Calculated properties

| crystal | space group | theory | remark | result |
|---|---|---|---|---|
| Mn1 O2 Rb1 | Cmcm, no. 63 | r2SCAN+U+rVV10 | - | largest atomic moment 3.35 μB; magnetisation 0.00 T; lead of parallel spins over the best other order -38 meV per magnetic atom |
| Ba2 La1 N2 | P6<sub>3</sub>/mmc, no. 194 | r2SCAN+rVV10 | the magnetic order is undecided | largest atomic moment 0.01 μB; magnetisation 0.02 T; size of the spin polarisation at Fermi level 11 %; lead of parallel spins over the best other order 3 meV per magnetic atom |
| Al3 Cr1 O6 | R-3, no. 148 | r2SCAN+U | - | largest atomic moment 2.39 μB; magnetisation 0.00 T; lead of parallel spins over the best other order -97 meV per magnetic atom |
| Ba2Mn2SbAs3 | Imm2 | r2SCAN+rVV10 | - | largest atomic moment 3.98 μB; magnetisation 0.00 T; lead of parallel spins over the best other order -431 meV per magnetic atom |
| F5 Fe1 O1 Zr1 | Cmc2<sub>1</sub>, no. 36 | DFT (PBE) | - | largest atomic moment 3.23 μB; magnetisation 0.00 T; lead of parallel spins over the best other order -491 meV per magnetic atom |
| F3 Ni1 | C2/c, no. 15 | r2SCAN+U | - | largest atomic moment 1.00 μB; magnetisation 0.27 T; size of the spin polarisation at Fermi level 100 % |
| LiV(PO4)(OH) | P-1 | DFT (r2SCAN) | - | largest atomic moment 1.56 μB; magnetisation 0.27 T; lead of parallel spins over the best other order 1 meV per magnetic atom |
| F6 Fe1 K1 Pd1 | Pmma, no. 51 | hybrid DFT (HSE06) | - | largest atomic moment 4.08 μB; magnetisation 0.00 T; lead of parallel spins over the best other order -110 meV per magnetic atom |